* CeCo2P2 (space group I4/mmm, No. 139): r²SCAN magnetization M 0.0 μB/atom
* ThMn12-type ZrFe12 (space group I4/mmm): r²SCAN magnetization M 2.3 μB/atom
* CuZnP2O7 (space group P2_1/c, No. 14): r2SCAN+U magnetization M 0.0 μB/atom
* NaMoSiO5 (space group C2/c): r2SCAN+U magnetization M 0.1 μB/atom
* RaMn2O3 (space group Immm, No. 71): r2SCAN+U magnetization M 0.0 μB/atom
* LiAgMoCl6 (space group P-31c): r2SCAN+U magnetization M 0.2 μB/atom
* Ti3Co4Ge4 (space group Immm, No. 71): r²SCAN magnetization M 0.0 μB/atom
* La2Fe3Co (space group R-3m, No. 166): r²SCAN magnetization M 1.2 μB/atom
* La12Si5Bi (space group Immm, No. 71): r²SCAN magnetization M 0.2 μB/atom
* CeNi(BO3)2 (space group R-3, No. 148): r2SCAN+U magnetization M 0.0 μB/atom
* K2YbNb6Cl18 (space group R-3, No. 148): r²SCAN magnetization M 0.0 μB/atom
* La5Gd3O12 (space group P1, No. 1): r²SCAN magnetization M 0.3 μB/atom
* Ti5Fe4Au (space group P4/mmm, No. 123): r²SCAN magnetization M 0.0 μB/atom
* K3Cu2HgCl9 (space group C2/m, No. 12): r2SCAN+rVV10 magnetization M 0.0 μB/atom
* Ni2Rh7 (space group P-31m, No. 162): r²SCAN magnetization M 0.0 μB/atom
* TiTa3Se6 (space group P6_322, No. 182): r²SCAN magnetization M 0.1 μB/atom